Computed values

interstitial O in a-InGaZnO₄ cooled at a rate of 270 K ps⁻¹, at a site where it rests at charge 0 as a peroxide ion, with O bonded to Zn at 2.01 Å, Zn at 2.05 Å, In at 2.34 Å, and O bonded to Zn at 2.06 Å, Ga at 2.14 Å, Fermi level at the conduction band minimum, against ½O2 by HSE (remark: a learned potential made the glass; not checked against measurements, and a related check on crystals missed; one site in one model; includes a lasting rearrangement of the glass) → E^f (q = 0) 0.86 eV